{"formula": "CuAl5", "sg": "P-3m1", "case": "uniaxial strain ε = -3% along [0001]", "xc": "r²SCAN", "theoretical bandgap [eV]": 0.0}
{"formula": "beta-Sn3N4", "sg": "P63/m", "case": "+1% biaxial strain in the (0001) plane", "xc": "PBEsol+D3", "E(ε) − E(0) [meV per atom]": 2.167, "average of the two in-plane principal stresses (tension taken as positive) [GPa]": 2.038}
{"formula": "AgFeOS", "sg": "R3m", "xc": "PBE", "volume [Å³ per atom]": 13}
{"formula": "Ba2O3", "sg": "I41md", "xc": "PBE+D3", "remark": "doubtful", "harmonic mean of the directional hole effective masses [m0]": 1.735}
{"formula": "hexagonal gadolinium(III) chloride", "case": "uniaxial strain ε = +2% along [0001]", "xc": "PBEsol", "theoretical bandgap [eV]": 2.2}
{"formula": "Fe6PtNi", "sg": "P4/mmm", "xc": "EAM (force field)", "remark": "doubtful: it relaxed to a cell whose proportions differ from the given one's by over 8%", "bulk modulus B0 [GPa]": 193}
{"formula": "NaLi2CuTiSe4", "sg": "P-42m", "case": "-3% biaxial strain in the (001) plane, other dimensions held", "xc": "PBE", "E(ε) − E(0) [meV per atom]": 9.307, "average of the two in-plane principal stresses (tension taken as positive) [GPa]": -2.047}
{"formula": "Ga2B4N5As", "sg": "P3m1", "xc": "PBE+D3", "density of electronic states g(E) within roughly 0.4 eV on either side of the Fermi level [states/eV per atom]": 0.183}